First-principles data

* (131)-oriented MoNbB surface (Cmcm): r2SCAN meta-GGA surface energy 3.21 J/m2